Computed values

Task: estimate the r²SCAN on HSE06 geometries result for C on O's site next to Zr on Hf's site in HfO2 in Pca21 (charge +1, spin 1/2, on the O site with 4 Hf at a mean 2.18 Å, about C1 symmetry, nucleus: Hf with 6 O at 2.02 to 2.35 Å and 1 C at 2.52 Å, 2.52 Å from the atom with the most spin) (remark: the electron may be partly the host's own).
Answer: spin density integrated over the atom's Voronoi cell 0.037 electrons

Task: estimate the DD-PBE0 on HSE06 geometries result for the Mg–Sc complex (Mg_Si–Sc_Si) in 4H-SiC in No. 186 (4H polytype, charge 0, spin 3/2, on the hexagonal site of Si and the quasi-cubic site of Si, about Cs symmetry, nucleus: Si with 4 C at 1.85 to 1.89 Å, 3.49 Å from the atom with the most spin, mean of 2 alike) (remark: the ground state is unsure).
Answer: spin density integrated over the atom's Voronoi cell 0.004 electrons

Q: What does PBEsol on HSE06 geometries give for the F–Sc complex (F_O–Sc_Hf) in ZrHfO4 in No. 7 (polar orthorhombic phase, Hf and Zr in alternate (001) planes, charge -1, spin 1/2, on the O site with 2 Hf and 1 Zr at a mean 2.11 Å, about C1 symmetry, nucleus: Hf with 7 O at 2.06 to 2.32 Å, 3.26 Å from the atom with the most spin)?
A: The spin density integrated over the atom's Voronoi cell is 0.082 electrons.